First-principles data

crystal & space group & system & functional & remark & result \\
\hline
AgAu2CuIn2 & P3m1, #156 & - & DFT (LDA) & - & average DOS within approximately ±0.2 eV of the Fermi level 0.277 states/eV per atom \\
Ca4Rh2Au2CN & I4/mmm, #139 & using the Sr4Rh2Au2CN cell parameters & DFT-PBEsol & - & compression modulus 47 GPa \\
HfZr2S3Te3 & Cm, #8 & +1.2% (001) biaxial strain & r2SCAN+D3(BJ) & - & length of lattice vector a 19.95 Å; lattice parameter b 3.831 Å; c 6.486 Å; ρ_calc 5.653 g/cc; average distance from each atom to its closest neighbor 2.652 Å; minimum first-shell coordination distance d_min of S 2.490 Å \\
HfTe & P63/mmc & - & DFT (LDA) & - & cell volume per atom 22 Å^3/atom \\
MoCo7 & P-6m2, #187 & - & DFT-PBEsol & - & elastic stiffness coefficient c13 149.7 GPa; elastic stiffness coefficient c33 498.9 GPa; elastic stiffness coefficient c44 115.2 GPa; largest local magnetic moment (spin contribution) 1.595 μ_B; Poisson's ratio (Voigt–Reuss–Hill average) 0.288; longitudinal wave speed c_L in a polycrystal 6.627 km s⁻¹ \\
HoNi3B2 & P6/mmm, #191 & - & PBEsol+SOC & not the ground state & total magnetic moment per atom 0.6 μB/atom \\
Au2CuZn & P4/mmm, #123 & - & GAM & - & computed VBM–CBM gap 0.0 eV \\
LiTl2CoF6 & C2/c & - & PBE+U & - & cell volume per atom 15 Å^3/atom \\
SrMoSe4 & I4_1/amd, #141 & - & PET-OMAD-S (machine-learned potential) & - & cell volume per atom 32 Å^3/atom \\
Na2LaSbTe3S & Pm, #6 & - & evGW@r2SCAN & - & computed E_g (direct) 2.453 eV \\
Y2Ni5Si2 & P4/mmm & - & SevenNet-l3i5 (machine-learned potential) & without LO-TO splitting & ω_max(Γ) 383 cm^-1 \\
Nb2MoAl12 & Cm, #8 & - & DFT-r2SCAN & - & formation energy from the elements -0.2 eV per atom \\